1. WAl₁₂ (Im3̄, #204), (001) facet, d_slab = 3.8 Å: DFT (PBEsol) work function 4.21 eV
2. ordered BaZr₀.₅Ti₀.₅O₃ (Fm3̄m, #225): WC volume 13.5 Å³/atom
3. SnPtS₄, atomically thin sheet: r2SCAN meta-GGA electron affinity 4.93 eV
4. NbSiC₂ (P3m1, #156), (112̄0) facet, d_slab = 4.8 Å: DFT (PBE) ionization energy 4.66 eV
5. Pd2GeSi (Pmn21): DFT (PBEsol) density of states within about 0.4 eV of the Fermi level 0.271 states/eV per atom
6. 1T-TaSe2 (P-3m1), sheet, 3 layers: rev-vdW-DF2 density of states within about 0.2 eV of the Fermi level 0.511 states/eV per atom
7. WGeSi (I4mm), Ga substituting for Ge, 1 in 9: DFT (PBEsol) lattice constant a 3.254 Å, lattice constant c 8.036 Å, mean distance from the doped site to its 10 nearest neighbours 2.675 Å, change in volume per atom 0.064 %
8. Si₂N₂O (Cmc2₁, #36), neutral N vacancy, 30-atom host supercell: DFT (PBEsol) net spin moment of the cell 1 μB, largest spin moment on one atom 0.051 μB
9. Nb₂Mo₂CN₃ (P3m1, #156): DFT (PBE) density of states within about 0.4 eV of the Fermi level 0.279 states/eV per atom
10. TaTiRu₂ (P4/mmm, #123), (110) facet, d_slab = 8.8 Å: r2SCAN meta-GGA work function 4.66 eV
11. Li₃BS₃ (Pnma, #62): PET-OMat-S (machine-learned potential) energy of formation -1.06 eV/atom
12. ordered In₀.₂₅Ga₀.₂₅Sc₀.₅N (P3m1, #156), C at the N position (next to 3 In and 1 Sc), 1-in-16 replacement: r2SCAN meta-GGA calculated widest gap near the Fermi level 1.313 eV, calculated gap between filled and empty levels 0.000 eV